Computed values

Compound	Symmetry	Case	Theory	Remark	Formation energy [eV]
Mg2YSnN	No. 123	v_{N}^0 center, 30-atom supercell, referenced to the pure elements	HSE06	doubtful: it includes the strain energy of another functional's geometry	2.53
Cd2HgZnS4	No. 1	v_{S}^0 center (next to 1 Cd, 2 Hg and 1 Zn), 32-atom supercell, referenced to the pure elements	N12	doubtful: it includes the strain energy of another functional's geometry	1.74